First-principles data

With DFT (PBE), we obtain for GeSi5C6 [P3m1] (on the lattice of SnSi5C6) (remark: without LO-TO splitting) a top zone-centre optical mode of 849 cm⁻¹.

With CHGNet 0.3.0 (machine-learned potential), we obtain for CdHgTe2 [P-4m2] (at 1 GPa) (remark: without LO-TO splitting) a top zone-centre optical mode of 126 cm⁻¹.